DFT results

MgMoO4 (I41/a)
functional: r2SCAN meta-GGA
electron band mass: 1.38 mₑ

ZrV2C2 (R-3m)
functional: r2SCAN meta-GGA
remark: without LO-TO splitting
highest-frequency Γ mode without LO–TO splitting: 602 cm⁻¹